DFT results

Calculations on SiGe(110) covered by CuGaSe₂(110) with r2SCAN+rVV10 with dielectric-dependent hybrid r2SCAN band edges (remark: not checked against measurements) yield a CBO (CuGaSe₂ relative to SiGe) of -0.29 eV. Calculations on conduction electrons in cesium hydroxide in Pnma, #62 with HSE06 + spin-orbit coupling yield a highest power factor normalised by the relaxation time at 300 K with a Seebeck coefficient of magnitude no less than 100 microvolts per K of 2.6 ×10¹⁰ W/(m K² s) and a highest power factor normalised by the relaxation time at 600 K with a Seebeck coefficient of magnitude no less than 100 microvolts per K of 19 ×10¹⁰ W/(m K² s). Calculations on MgSO₃·6H₂O in R3, #146 with r2SCAN+rVV10 yield a root mean square atomic displacement (O, ∥ c, 298 K) of 0.180 Å and a u_rms of O perpendicular to c at 298 K of 0.142 Å. Calculations on LiB(OH)4 in Pbca (at 300 K) with r2SCAN yield a thermal-conductivity-weighted median phonon lifetime of 7.0 ps.